DFT results

- Ge (germanium) (space group #227), substitutional P solute on the Ge site at a coherent (111) twin boundary, 0 charge state, its own carrier present, heavy-doping regime: PBEsol on rescaled r²SCAN geometries (VASP) (remark: not checked against measurements) segregation energy at the site closest to the fault plane (negative = bound) -0.029 eV, ΔE_seg (most favorable site near the fault, negative = segregation favored) -0.029 eV
- cyclo[CH(SiH2)CHCHCHCH]_ads → Cp_ads + SiH2_ads on IrSi(011) (Si termination, b < a < c): harmonic transition-state theory on rev-vdW-DF2 (remark: this method missed its lab check on barriers; the saddle is mainly another motion than the bond's breaking) log10(kf/s⁻¹) at 200 °C 6.5, log10(kf/s⁻¹) at 300 °C 7.6, log10(kf/s⁻¹) at 400 °C 8.5, log10 of the reverse rate coefficient in s⁻¹ per surface site at 300 °C, for unit coverages of the reacting species 9.4
- the gas-phase dissociative electron attachment e⁻ + GaMe3(NMe3) → GaMe2(NMe3)⁻ + CH3: r²SCAN-D4//ωB97X-D3(BJ) (remark: not checked against measurements) 0 K thermochemical limit for the reaction 2.71 eV
- gaseous Cu(CO)3, name: tricarbonylcopper: binary-encounter-Bethe (BEB) theory on Hartree-Fock orbitals with an ωB97M-V threshold (remark: not checked against measurements; Hartree-Fock's electronic state may differ from DFT's) σ_max (total electron-impact ionization) 10.4 Å², electron energy E_max at peak ionization cross section 103 eV
- a free-standing (110) film of 8 cation layers cut from monoclinic (P21/c) HfO2, at +1.5% biaxial strain, bare: HSE06 on r²SCAN+rVV10 geometries (remark: not checked against measurements; the k-mesh can miss a band edge) electron affinity from the bulk CBM, averaged over both surfaces 1.19 eV
- asymmetric 75° grain boundary (1 -4 2)/(-1 0 6) in L10 TiAl: r²SCAN + Landauer transport (remark: this method missed its lab check on pure metals' clean boundaries; a form of nearly equal energy has another resistance; without spin, though a magnetic state lies lower; its magnetic state is unsure) ASR (area-specific resistance) 2.31 fΩ m², average reflection probability R for electrons incident from the (1 -4 2) grain 67.4 %, average reflection probability R for electrons incident from the (-1 0 6) grain 61.8 %, Landauer conductance per unit area 0.2794 ×10¹⁵ S/m²
- gaseous W(NtBu)2(NMe2), name: bis(tert-butylimido)(dimethylamido)tungsten: ωB97X-D3(BJ) E_ZPE 9.179 eV
- gas-phase reaction As(nPr)3 → AsH(nPr)2 + propene: CCSD(T)//PBE0-D3(BJ) (remark: not checked against measurements) reaction enthalpy ΔHr at T = 298 K 98.4 kJ mol⁻¹
- the reaction SiCl3OC(CH3)(CHC(CH3)(O))* → acac* + SiCl3* on Co/Si-terminated CoSi(100), acac: acetylacetonate: optB88-vdW//rev-vdW-DF2 (remark: the same calculation in rev-vdW-DF2 missed its lab check; a lower, chelated state may have been missed; only an estimate, as no saddle converged) forward activation barrier from the adsorbed reactant 0.76 eV
- NiSi2 (nickel disilicide) (space group #225), Ni self-interstitial: r²SCAN + transition-state theory with r²SCAN vibrations (remark: this method missed its lab check on diffusion in compounds; an unusually small prefactor, for which the harmonic approximation is untested) log10 of the defect diffusion coefficient in cm²/s at 300 °C -17.3
- α-quartz silicon dioxide (space group #154), Ge at the Si position adjacent to a H interstitial, charge 0, spin 1/2, about C1 symmetry, nucleus: H with 1 O at 0.97 Å, part of the defect, 2.79 Å from the atom with the most spin: HSE06 (remark: this charge is never the stable one) isotropic component of the ¹H hyperfine tensor 0.12 MHz, ¹H dipolar hyperfine coupling T (A∥ = a_iso + 2T) 1.64 MHz, site spin magnetisation (Voronoi-cell integration) 0.002 electrons
- wurtzite gallium(III) nitride (space group #186), N vacancy, charge +2, spin 1/2, about C3v symmetry, nucleus: Ga with 4 N at 1.93 to 1.98 Å, 3.05 Å from the atom with the most spin, mean of 6 alike: HSE06 (remark: this charge is never the stable one; rough, as it's sensitive to the k-mesh; the isotropic part lacks core polarization) gallium-69 contact hyperfine constant 20.3 MHz, Ga-69 dipolar hyperfine constant A_dip (A∥ = A_iso + 2A_dip) 1.40 MHz